formula  case  method  remark  mean length of the bonds involved in the stretch [angstrom]  Cartesian IFC between the bonded atoms in the bond direction [eV/Å²]
α-cristobalite SiO2(101) surface with 4.9 single silanol groups per nm²  band of the O-C stretch of CH3 bonded to O (the lower in wavenumber of 2 such; one mode per cell) at the reacting site after the step O-Hf(OMe)3* + H2O → O-Hf(OH)(OMe)2* + MeOH (earlier: Hf(OMe)4 monomer binds at O-H and loses OMe as MeOH), slab model with a cell area of 1.6 nm²  r2SCAN+rVV10  the product may have lower forms  1.415  21.2